{"compound": "C2H6Se6", "space_group": "P21/c", "method": "DFT (LDA)", "conduction-band effective mass [m_e]": 1.29}
{"compound": "KS3", "space_group": "C2", "method": "DFT-r2SCAN", "conduction-band effective mass [m_e]": 1.19}